With DFT (r2SCAN), we obtain for Ge6Pb2O (space group P-3m1) (remark: doubtful: it includes the strain energy of another functional's geometry) an E_f of 0.25 eV per atom.
Calculations on Ir8Cu (space group I4/mmm) with GFN1-xTB (tight binding) (remark: without LO-TO splitting) yield an ω_max(Γ) of 151 1/cm.